CdS$_3$Zn$_2$(100) surface in Imm2, No. 44, 3.9-Å-thick slab
functional: r²SCAN
electron affinity: 3.33 eV

HgS$_2$Tl$_4$(100) surface in P$\bar{1}$, No. 2, 11.6-Å-thick slab
functional: HSE
electron affinity: 2.88 eV

ordered In$_{0.5}$Al$_{0.5}$Cl$_3$ in C2, No. 5, two-dimensional crystal, N = 4 layers
functional: r2SCAN+rVV10
electron affinity: 3.80 eV

CaO$_3$, thin film exposing the (010) face, ca. 9 Å thick, outermost oxygen exchanged for sulfur
functional: r²SCAN
electron affinity: 3.86 eV

Si(010) surface in P2$_1$/m, No. 11, film thickness: 7.7 Å, termination: H
functional: N12-SX
electron affinity: 2.69 eV

OSb$_2$Sr$_4$(100) surface in I4mm, No. 107, 4.9-Å-thick slab
functional: GGA-PBEsol
electron affinity: 1.73 eV

Al$_2$GaN$_3$(100) surface in I$\bar{4}$m2, No. 119, 9.4-Å-thick slab
functional: HSE
electron affinity: 2.87 eV

trigonal Na3InCl6 in P-31c, (0001) surface, 12.4 Å film
functional: DFT-LDA
electron affinity: 4.86 eV

NiO$_6$V$_2$(001) surface in C2/c, No. 15, 8.0-Å-thick slab
functional: r2SCAN+rVV10
electron affinity: 6.15 eV

Re2STe3 in P-1, sheet, 2 layers
functional: HSE06+D3
electron affinity: 3.87 eV

2H delafossite CuO$_2$Y(11$\bar{2}$0) surface, 3.5-Å-thick slab
functional: HISS
electron affinity: 1.89 eV

PtSSe$_3$Sn in Cm, No. 8, two-dimensional crystal, thickness 1 layer
functional: r2SCAN+rVV10
remark: doubtful
electron affinity: 4.83 eV